First-principles data

compound & symmetry & system & functional & remark & result \\
\hline
m-HfO$_{2}$ & - & hafnium-site tantalum complexed with hafnium-site yttrium, lowest-energy configuration for each charge state & hybrid DFT (HSE06) & the supercell may bias an open shell's anisotropy; not checked against measurements & change in formation energy at a hydrostatic volume change of -1.5% (charge +1, Fermi level at the valence band top) 53 meV; change in formation energy at a hydrostatic volume change of +1.5% (charge +1, Fermi level at the valence band top) -79 meV; change in formation energy at -2% biaxial strain in the (001) plane (charge +1, Fermi level at the valence band top) 67 meV; change in formation energy at +2% biaxial strain in the (001) plane (charge +1, Fermi level at the valence band top) -146 meV; change in formation energy at -1% strain under uniaxial stress along [100] (charge +1, Fermi level at the valence band top) 8 meV; change in formation energy at +1% strain under uniaxial stress along [100] (charge +1, Fermi level at the valence band top) -17 meV \\
a-InGaO (In:Ga = 1:2) & - & O atom (bonded to 1 In and 2 Ga; 2.67 Å from the defect) at an O vacancy (charge 0; the missing O was bonded to 3 Ga; nearest metals Ga at 1.4 Å, Ga at 1.6 Å, Ga at 2.3 Å, In at 3.2 Å and In at 3.7 Å) & LAK on r2SCAN geometries & such values missed their lab check; a learned potential made the glass; includes a lasting rearrangement of the glass & quadrupole coupling C_Q of ¹⁷O 4.93 MHz \\
an O vacancy with added H near the interface of SiO2 on Si0.75Ge0.25(110) strained to Si & - & 0.3 Å into the amorphous SiO2 from interface 1 & HISS & one site in one model; shallow levels aren't counted & stable charge with the Fermi level at the VBM of Si0.75Ge0.25 1 e; stable charge with the Fermi level at the CBM of Si0.75Ge0.25 -1 e \\
β-Si$_{3}$N$_{4}$ & P6$_{3}$/m & nitrogen-site carbon complexed with antisite silicon on the nitrogen sublattice, charge -1, spin 1/2, on the N site with 3 Si at a mean 1.73 Å and the N site with 3 Si at a mean 1.73 Å, about C1 symmetry, nucleus: Si with 1 C at 1.95 Å and 3 Si at 2.11 to 2.19 Å, part of the defect, 2.11 Å from the atom with the most spin & PBEsol on HSE06 geometries & this charge is never the stable one; the isotropic part lacks core polarization & isotropic ²⁹Si hyperfine coupling a -52.3 MHz; axial ²⁹Si hyperfine coupling b (A∥ = a + 2b) -6.89 MHz \\
zinc-blende ZnSe & - & selenium-site fluorine, defect charge +1, F in a relaxed off-site position, scattering by free carriers excluded, 1e20 defects per cm³ & HSE06 (partly with r2SCAN force constants) + T-matrix and Boltzmann transport & the same calculation in r2SCAN missed its lab check on dopants that give free carriers; the defect's scattering is probably a little low & lattice thermal conductivity at 300 K (with only the defect's force-constant change) 8.67 W/(m K) \\
Cu substituting for Si at the coincidence interface of Si-terminated CoSi2(111) with Ru(0001) & - & one solute atom per 0.86 nm², matched at 7:13 surface cells, rotated by 5.2°, Ru strained by 2% and 2% & RPBE & not checked against measurements; an idealized interface, with no sites tried inside the Ru & segregation energy from a substitutional site in bulk CoSi2 (negative if bound) (most stable site) -0.41 eV \\
a-InGaO (In:Ga = 1:5) & - & H atom (neighbours Ga at 1.63 Å (which has 3 O), In at 2.36 Å (5 O); nearest O at 2.60 and 2.65 Å) at an O vacancy holding one H (charge 0; as H on metal; the missing O was bonded to 1 In and 2 Ga; nearest metals Ga at 1.8 Å, Ga at 2.2 Å, In at 2.2 Å, Ga at 2.9 Å and Ga at 3.3 Å) & DFT (r2SCAN) & not checked against measurements; a learned potential made the glass; it may ionize in a larger cell; this form is never the stable one in HSE06 & isotropic ¹H hyperfine coupling 4.3 MHz; principal ¹H hyperfine value (smallest in size) 3.2 MHz; principal ¹H hyperfine value (middle in size) 3.4 MHz; principal ¹H hyperfine value (largest in size) 6.3 MHz \\
aqueous cleavage of the Si-Si bond of SiF-Si at a corner of a ten-atom cage cut from silicon and capped with H, as on a (111) face (a cluster model of silicon) by F⁻ with NH4⁺ & - & with 3 extra water molecules treated explicitly, 1 mol L⁻¹ preassembled etchant, via an associative pathway & ωB97M-V/SMD//B3LYP-D4 & this method missed its lab check & electronic energy of the reactant complex relative to the separated reactants -28.7 kJ/mol; electronic energy of the first transition state relative to the separated reactants (Si-F forms) -26.7 kJ/mol; electronic energy of the first intermediate relative to the separated reactants (adduct) -39.0 kJ/mol; electronic energy of the second transition state relative to the separated reactants (Si-O forms and Si-Si breaks) 16.5 kJ/mol; electronic energy of the second intermediate relative to the separated reactants (with the bond broken and a new group on the center) 2.8 kJ/mol; electronic energy of the third transition state relative to the separated reactants (H transfer) 15.0 kJ/mol \\